Simulation summary

wolframite-type scandium orthoniobate (P2/c), Bi-for-Nb substitution (Bi_Nb), 1/4 substitution | HSE06 hybrid DFT | lattice parameter along the a axis 4.832 Å | unit-cell parameter b 5.710 Å | unit-cell edge length c 5.131 Å | average distance from the impurity site to the 6 nearest atoms 2.083 Å | lattice volume change on a per-atom basis 2.043 %
In2AgPo3At (P1), Al-for-In substitution (Al_In) (next to 4 Po), 1/8 substitution | HSE06 hybrid DFT (remark: doubtful: it includes the strain energy of another functional's geometry) | substitutional energy -0.17 eV
NiRh7 (Fm-3m), neutral Ni vacancy (V_Ni), supercell of 32 atoms | PBEsol+DMFT | long-time d-shell moment in the paramagnet (maximum over sites) 0.391 μ_B | instantaneous d-shell moment (maximum over sites) 1.323 μ_B
AuIn2SnBi (P3m1), (11-20) surface, 6.8 Å film | r2SCAN+SOC (remark: doubtful: it includes the strain energy of another functional's geometry) | surface energy 0.51 J/m^2
4H-metallic silver, Ir at a substitutional site (Ir_Ag) (site 2 of 2), 1/36 substitution | rev-vdW-DF2 (remark: doubtful: the k-mesh, or the interpolation on it, may be too coarse) | average DOS within approximately ±0.4 eV of the Fermi level 0.323 states/eV per atom
Li4Ba3Bi4 (C2/m), Sb substituting for Bi (6-fold site), 1 in 12 | GGA-PBEsol | substitutional energy -0.25 eV
WZnN2 (11-20) (P6_3/mmc), 7.2 Å thick | GGA-PBEsol | WF 3.96 eV
dihafnium silicide (10-10) (P-62m), 6.3 Å thick | HSEsol | calculated E_gap 0.00 eV
Ge5Si4C (Imm2), Ga-for-Si substitution (Ga_Si) (site 1 of 4), 1/20 substitution | PET-OMat-S (machine-learned potential) | substitutional energy 0.06 eV
NiMo4Ta5 (101) (P4/mmm), 9.4 Å thick | r2SCAN meta-GGA | average nearest-neighbour interatomic distance 2.628 Å | height difference between the highest and lowest nuclei in the film 8.445 Å | separation of the closest pair of atoms 2.534 Å
AuNb8 (100) (I4/mmm), 4.8 Å thick | r2SCAN+SOC | WF 3.60 eV
Sc4IrCo2 (R-3m) | HSE06 hybrid DFT | average DOS within approximately ±0.4 eV of the Fermi level 0.506 states/eV per atom